{"compound": "F–Si(100)(2×1) with one Si–F bond per dimer atom", "system": "surface Si atom (bonded to F and 3 Si, and to O of the adsorbate; 1.4 Å below the adsorbate-free surface's top heavy atom) beside reacted RuO4 (split into O2Ru (on Si) and 2 × O (on Si)), coverage 0.85 × 10¹⁴ cm⁻²", "method": "r2SCAN on r2SCAN+rVV10 geometries", "remark": "other products may be lower", "ground-state partial charge on Si from Bader analysis [e]": 1.53, "net Bader charge of the core-ionized silicon atom, core-hole charge included [e]": 0.50}